Simulation summary

RbK2ScCl6 (R-3); LDA (remark: doubtful: it includes the strain energy of another functional's geometry); formation energy referenced to the R-3 phases of K3ScCl6 and Rb3ScCl6: 7.959 meV atom⁻¹